Calculated properties

Sn3Se2Te (P-3m1) (+1.5% biaxial strain in the (0001) plane) was studied in PBE, where its computed bandgap equals 0.0 eV. Within r2SCAN, Bi2FeLaO6 (R3) is found to have a computed bandgap of 1.9 eV. HfN2V (P4/mmm) (-3.6% uniaxial strain along [100]) was studied in PBEsol (remark: not the ground state), where its computed bandgap equals 0.0 eV. Within HSE06@PBE, an ultrathin sheet of AsSbSe3 is found to have a computed bandgap of 1.0 eV.